DFT results

1. MgTe (magnesium telluride) [F4̄3m, No. 216], Si dopant on a Te site (Si_Te), 1 out of 16: WC (remark: doubtful: it includes the strain energy of another functional's geometry) ΔE_sub 4.43 eV
2. vanadium tungsten molybdenum sulfide V₂WMoS₈ [P3m1, No. 156], neutral vanadium interstitial, 36-atom supercell, elemental reference states: rVV10 E_f -0.57 eV
3. orthorhombic zinc silicon nitride [Pna2₁, No. 33], In dopant on a Si site (In_Si), 1 out of 8: LDA computed largest eigenvalue gap in the neighborhood of the Fermi level 2.879 eV, computed HOMO-LUMO gap 0.000 eV
4. Sc4Pt2CuZn [R-3m], (11-20) surface, 11.5 Å film: PBEsol D(E) averaged from about 0.2 eV below to about 0.2 eV above E_F 0.738 states/eV per atom
5. WPt₃CuAg intermetallic [I4/mmm, No. 139]: revTPSS mean atomic volume 14.8 Å³ per atom
6. CaLaAuZn [F-43m]: r²SCAN mean atomic volume 25.3 Å³ per atom
7. Ba₂OFAt [C2/m, No. 12], neutral vacant Ba site (Va_Ba) (3-fold site), 30 atoms/cell: HSE06 computed largest eigenvalue gap in the neighborhood of the Fermi level 3.374 eV, computed HOMO-LUMO gap 0.532 eV, net spin magnetic moment per cell 2 Bohr magnetons, highest spin moment of any atom 0.740 Bohr magnetons
8. ilmenite nickel titanium trioxide, Hf dopant on a Ti site (Hf_Ti), 1 out of 8: r²SCAN (remark: not the ground state) cell length a 5.059 Å, c lattice constant 13.75 Å, mean distance between the dopant and its 6 nearest neighbours 2.078 Å, per-atom volume change ΔV/V_0 1.554 %